Simulation summary

We ran HSE12 on rhombohedral CsKBr₂ (space group R3̄m) (at 1 GPa) and found that its mean atomic volume is 40.0 Å³ per atom.
When cubic Si₃GeC₄ (space group P4̄3m) is calculated with PET-OMAD-S (machine-learned potential), the bulk modulus is 204 GPa.
We ran r2SCAN meta-GGA on Ti2RuZn (space group P4/mmm) and found that its electronic density of states near the Fermi level (within about 0.4 eV) is 0.496 states/eV per atom.
When orthorhombic Pb₃Si₅ (space group Pmm2) is calculated with optB88-vdW, the ΔHf is 0.34 eV atom⁻¹.
We ran r2SCAN meta-GGA on wurtzite aluminum nitride (space group P6₃mc) (+3.38% shear strain between [0001] and [11-20]) and found that its static k value is 8.2. Measurements on unstrained AlN (wurtzite, P63mc) find a static permittivity of 8.5 (300 K).
We ran r2SCAN meta-GGA on monoclinic Ba₂PdPtH₈ (space group C2/m) and found that its mean atomic volume is 14.3 Å³ per atom.
We ran DFT-LDA on orthorhombic zirconium disilicide (ZrSi₂) (space group Cmcm) (remark: without LO-TO splitting) and found that its ω_max(Γ) is 450 cm^-1.
We ran DFT (PBEsol) on Zr4Cu (space group I4/mmm) and found that its ΔHf is -0.08 eV atom⁻¹.
When B2 nickel monoaluminide (space group Pm3̄m) (+2% uniaxial strain along [110]) is calculated with optB88-vdW, the electronic density of states near the Fermi level (within about 0.2 eV) is 0.422 states/eV per atom, the mean Fermi speed is 6.987 10⁵ m/s, the strain-induced change in total energy is 3.318 meV/atom and the uniaxial stress (tension positive) is 4.058 GPa.
When Hf2TaV3N6 (space group R32) is calculated with DFT (PBEsol), the second-order elastic constant C33 is 641.6 GPa, the second-order elastic constant C44 is 142.8 GPa, the Poisson's ratio from the Hill-averaged bulk and shear moduli is 0.268, the polycrystalline P-wave velocity is 7.003 km/s, the transverse elastic wave velocity in the polycrystal is 3.945 km/s and the Debye temperature (elastic) is 611.7 K.
We ran HSE06 hybrid DFT on triclinic Cs₂Ag₂HfSeS₃ (space group P1) and found that its mean S–neighbor distance (3 nearest neighbors) is 2.544 Å.
We ran HISS+SOC on Pt5Cu (space group Cmmm) and found that its mean atomic volume is 14.5 Å³ per atom.
We ran HISS+SOC on In3AlN3Sb (space group R3m) and found that its theoretical band gap is 0.00 eV.
When trigonal TiPtS₂Se₂ (space group P3̄m1) is calculated with rVV10, the lowest zone-center optical phonon frequency (negative if imaginary) is 33.62 cm^-1.
We ran HSE06 hybrid DFT on tetragonal Y₂Sc₄In₂PN (space group I4/mmm) and found that its ΔHf is -1.03 eV atom⁻¹.
When SrMgAu2Zn2 (space group P-3m1) is calculated with r2SCAN meta-GGA, the mean atomic volume is 21.1 Å³ per atom.
When tetragonal AlMo₄ (space group I4/m) is calculated with EAM (force field) (remark: without LO-TO splitting), the ω_max(Γ) is 294 cm^-1.
When tetragonal CaFeMnP₂ (space group I4̄m2) is calculated with r²SCAN+SOC, the theoretical band gap is 0.00 eV.
When Zr3Nb3Ir2 (space group R32) is calculated with DFT-LDA (remark: doubtful: it includes the strain energy of another functional's geometry), the ΔHf is -0.42 eV atom⁻¹.
We ran HSE06 hybrid DFT on tetragonal Zn₄S₃Se (space group P4̄m2) (at 8 GPa) and found that its theoretical band gap is 3.34 eV.
When rhombohedral potassium germyl (KGeH₃) (space group R3m) is calculated with DFT-LDA, the theoretical direct band gap is 1.305 eV.
We ran r2SCAN meta-GGA on tetragonal potassium bismuth tungstate (KBiW₂O₈) (space group I4̄) and found that its density ρ is 7.229 g/cm3, its mean nearest-neighbor separation is 1.915 Å, its unit cell dimension a is 5.391 Å, its cell length c is 11.76 Å and its avg. NN distance at the K site (8 neighbors) is 2.637 Å. When KBiW2O8 (C2/c) is measured, the density is 7.51 g/cm³ (single crystal, calculated from the unit cell, X-ray density).
When monoclinic Ba₃SrCd₂S₆ (space group Cm) is calculated with DFT (PBEsol), the static k value is 15.8.
When tetragonal RuNiCu₄ (space group P4/mmm) is calculated with HSEsol+SOC, the theoretical band gap is 0.00 eV.